DFT results

Q: What does DFT-PBEsol give for rhombohedral KNa$_2$LaI$_6$ (No. 146)?
A: The frequency of the lowest Γ-point optical mode (negative values denote imaginary frequencies) is 26.46 cm-1, the average high-frequency dielectric constant is 3.546, the directionally averaged long-wavelength refractive index is 1.883 and the n$_e$ − n$_o$ is 0.008.

Task: estimate the PET-OMAD-S (machine-learned potential) result for Rh5Cd (P4/mmm) (+2.4% uniaxial strain along [110]).
Answer: frequency of the lowest Γ-point optical mode (negative values denote imaginary frequencies) 77.45 cm-1

Task: estimate the DFT-r2SCAN result for hexagonal KTaO$_2$ (No. 194).
Answer: frequency of the lowest Γ-point optical mode (negative values denote imaginary frequencies) 54.27 cm-1, average high-frequency dielectric constant 7.257 and directionally averaged long-wavelength refractive index 2.694

Q: What does DFT-r2SCAN give for orthorhombic Ru$_2$Ir$_2$Co (No. 71)?
A: The frequency of the lowest Γ-point optical mode (negative values denote imaginary frequencies) is 110.8 cm-1.